Simulation summary

## methylated amorphous SiO₂ with 2.8 Si-CH₃/nm² and 1.4 OH/nm² (model of SiOCH), reaction O-H* + SiMe2(C2H4CF3)(NMe2) → O-SiMe2(C2H4CF3)* + HNMe2 (SiMe2(C2H4CF3)(NMe2) = (dimethylamino)dimethyl(3,3,3-trifluoropropyl)silane), 1.45 nm² supercell, gas pressure 10 Pa
transition-state theory on HSE06-D3(BJ)//r2SCAN+rVV10 results
remark: not checked against measurements; one patch of a glass that a learned potential made; the slab may have a lower form
Arrhenius activation energy for product desorption into the gas phase at 250 °C: 0.26 eV
lg(k_des/s⁻¹) for gaseous product desorption, T = 250 °C: 12.8

## amorphous Si3N4 with 4.3 NH2 and 4.3 NH per nm², reaction N-H* + MoO2Br2 → N-MoO2Br* + HBr at a full inhibitor layer of acetylacetone (enol) (bound by Hacac + NH2* → C5H7O2* + NH3; 3.4 per nm²), 1.16 nm² cell, gas at 10 Pa
transition-state theory on HSE06-D3(BJ)//r2SCAN+rVV10 results
remark: not checked against measurements; its edge-sharing tetrahedra may be unusually reactive; one patch of a glass that a learned potential made; other bonds change too; the separated products may be too high; the slab has a lower form; with estimated vibrations
Arrhenius activation energy for product desorption into the gas phase at 400 °C: 0.61 eV
lg(k_des/s⁻¹) for gaseous product desorption, T = 400 °C: 10.9